Calculated properties

We ran HSE06 on a Te–H defect pair (Te_P–H_i) in zinc-blende GaP (+1 charge state, S = 1/2, symmetry close to Cs) (remark: this charge is never the stable one) and found that its total spin population on the Ga atoms is 0.47 electrons, its total spin population on the H atoms is 0.20 electrons, its total spin population on the P atoms is 0.32 electrons and its total spin population on the Te atoms is 0.01 electrons.